Simulation summary

Formula & Space group & Theory & Absorption of a small sphere in water (400 to 700 nm) [μm²/μm³] & Absorption of a small sphere in water (700 to 1350 nm) [μm²/μm³] \\
\hline
V$_{3}$Mo & Fm-3m & r2SCAN & 10 & 4.6 \\
ScMg$_{2}$Au$_{3}$ & P-3m1 & r2SCAN & 25 & 2.5 \\
Nb$_{6}$CrRu$_{5}$ & Cmmm & r2SCAN & 8.1 & 4.0 \\
TaNb2Mo5 & I4/mmm & r2SCAN & 11 & 3.7 \\